With r²SCAN, we obtain for Ta3S4 (P-6m2) (no spin) a ρ of 9.35 g/cm3, an E_coh of 6.01 eV atom⁻¹ and a total DOS at the Fermi energy of 0.18 per eV per atom.
Calculations on Tl5TiF9 (Pmc2_1) with r²SCAN yield a formation energy per atom of -2.55 eV atom⁻¹.
With r²SCAN, we obtain for Cu14Zn9Si3 (R3m) a net spin moment of 0.00 μB per atom.
Calculations on InGa7Se11 (P1) (temperature: 300) with HSE06 yield a phonon thermal conductivity along c at 300 K from Boltzmann transport calculations with the HSE06 hybrid functional of 0.98 W m-1 K-1.
Calculations on Ni2SnAs (Pmmn) with r²SCAN yield an elastic shear modulus of 52 GPa and a Young's modulus of 139 GPa.
Calculations on Mg2GaSbN4 (Pmn21) with r²SCAN yield a ρ of 4.79 g/cm3, an energy relative to competing phases of 15 meV per atom and an E_coh of 4.06 eV atom⁻¹.
Calculations on Si3As4 (C2/m) with r²SCAN yield a mean atomic volume of 25.8 Å³ per atom.
With r²SCAN, we obtain for rock-salt thorium monophosphide a calculated band gap of 0.00 eV. In the lab, it shows a band gap of 0 eV (rocksalt, metallic, no gap).